* Rh2As [Pnma], compare: structure: DFT-PBEsol V0 (PBEsol) 14.04 Å3/atom, formation energy calculated with the PBEsol functional -0.402 eV/atom
* lithium fluorosulfate [C2/m, monoclinic]: DFT-HSE06 theoretical lowest direct bandgap 8.04 eV
* Na₂Ca₄Te₂Se₃ [P-3m1, trigonal]: r2SCAN+rVV10 volume per atom 28 Å3/atom
* KSF [P-3m1, trigonal]: DFT-HSE06 ΔEf -3.3 eV/atom [experiment: K2SiF6 (Fm-3m): formation enthalpy = -2956 kJ/mol (298 K)]
* LiPbBiCl₆ [P-6, hexagonal]: DD-RSH-CAM with spin-orbit coupling theoretical Eg^dir − Eg (DD-RSH-CAM) 0.04 eV
* CsCaAs [P4/nmm, tetragonal]: DFT-r2SCAN D_calc 3.70 g/cm3, energy relative to competing phases -125 meV per atom, E_coh per atom 2.94 eV/atom
* Co3Au5Ga4 [P4/mmm]: DFT-r2SCAN D_calc 13.84 g/cm3, energy relative to competing phases 54 meV per atom, E_coh per atom 3.65 eV/atom, D(EF) 0.31 per eV per atom
* MgVCl₄ [P2/m, monoclinic]: r2SCAN+U net spin moment 0.0 μ_B/atom
* antifluorite sodium monoxide: DFT-PBE D_calc 2.36 g/cm3, energy relative to competing phases -331 meV per atom, E_coh per atom 2.96 eV/atom [experiment: density = 2.395 g/cm³, cohesive energy = 3.03 eV per atom (heats of formation)]
* perovskite lutetium chromite: DFT-HSE06 theoretical lowest direct bandgap 4.53 eV, D_calc 8.60 g/cm3
* KFe₄GaO₈ [P3, trigonal]: DFT-r2SCAN volume per atom 12 Å3/atom
* Ra₂AcBiO₆ [C2/m, monoclinic]: r2SCANh ΔEf -2.5 eV/atom
* vanadium(III) oxyfluoride [Pca2₁, orthorhombic]: DFT-PBE compression modulus 147 GPa
* KLiSi₂O₅ [Cm, monoclinic]: DFT-HSE06 theoretical band gap Eg 5.9 eV
* TiFe6Ga6 [C2/m]: DFT-r2SCAN volume per atom 14 Å3/atom
* CaB₈O₇N₄ [P1, triclinic]: DFT-r2SCAN D_calc 2.45 g/cm3, E_coh per atom 6.72 eV/atom
* ZrFeIr₂Pt₂ [I4/mmm, tetragonal]: DFT-r2SCAN net spin moment 0.0 μ_B/atom
* HfZrO₂F₄ [C2, monoclinic], non-spin-polarized: DFT-r2SCAN compression modulus 102 GPa
* Li₂CoFeO₄ [P2/m, monoclinic]: DFT-r2SCAN site magnetic moment (max.) 3.90 μB, μ0M 0.00 T, E(lowest non-FM order) − E(FM) -4 meV per magnetic atom
* BaFe₂Se₂S₂ [C2/m, monoclinic]: DFT-r2SCAN site magnetic moment (max.) 3.20 μB, μ0M 0.00 T
* Li2Mn3O2F4 [P-4m2]: r2SCAN+U ΔEf -2.6 eV/atom
* Si₂AsH₇ [Cmc2₁, orthorhombic]: r2SCAN+D4 net spin moment 0.0 μ_B/atom
* Cs₄IrO₄ [C2/m, monoclinic]: DFT-r2SCAN site magnetic moment (max.) 1.17 μB, μ0M 0.00 T, E(lowest non-FM order) − E(FM) -5 meV per magnetic atom
* TlHgCl₃ [P3₁21, trigonal]: r2SCAN+rVV10 net spin moment 0.0 μ_B/atom
* Ba₂LuNbO₆ [I4/m, tetragonal]: DFT-r2SCAN ΔEf -3.4 eV/atom
* RbCuSe [Pmma]: r2SCAN+rVV10 net spin moment 0.0 μ_B/atom
* Sr₂MnRu₃Ge₄ [C2, monoclinic]: DFT-PBE volume per atom 21 Å3/atom
* MnAg11O2 [P-3m1]: DFT-r2SCAN ΔEf -0.4 eV/atom
* LaCoGe [P4/nmm, tetragonal]: DFT-r2SCAN D_calc 7.08 g/cm3, energy relative to competing phases 37 meV per atom, E_coh per atom 4.78 eV/atom, D(EF) 0.43 per eV per atom
* lithium monoboride [R-3m, rhombohedral]: DFT-r2SCAN D_calc 1.65 g/cm3, energy relative to competing phases 277 meV per atom, E_coh per atom 3.84 eV/atom, D(EF) 0.16 per eV per atom
* Be₁₁C₄N₂ [R-3m, rhombohedral]: r2SCAN+rVV10 shear modulus 81 GPa, elastic modulus (E) 213 GPa
* CsLi4Cl5 [I-4]: r2SCAN+rVV10 volume per atom 24 Å3/atom